Simulation summary

Calculations on the ligand transfer Cl* + Al(CH3)3 → CH3* + AlCl(CH3)2, which hands CH3 to a top Hf atom (originally bonded to 4 O and 3 Cl) on chlorinated monoclinic HfO2(-111), with 9.2 Cl per nm² (1.31 nm² cell) with r2SCAN+rVV10 (remark: not checked against measurements; a far lower form of the product probably exists; includes the strain of a crowded layer) yield a reaction energy from the separated reactants to the separated products of 0.29 eV, an energy of the adsorbed products relative to the separated reactants, before desorption of -0.15 eV and an energy change on desorption of the gaseous product of 0.44 eV.